Computed values

When the reaction Mo(N(CH3)2)2* + H* → Mo(N(CH3)2)* + HN(CH3)2* on Mo/N-terminated β-Mo2N(001) is calculated with rev-vdW-DF2 (remark: the saddle is only one stage's, and another may be higher; DFT didn't follow the whole path), the length of the breaking Mo-N bond in the transition state is 2.67 angstrom, the N-H bond length in the transition state (forming bond) is 1.04 angstrom, the TS imaginary mode frequency with a frozen slab (absolute value) is 91 cm^-1, the transition-state net Bader charge of the adsorbate is -0.10 e and the ZPE correction to Ea,fwd is 0.16 eV.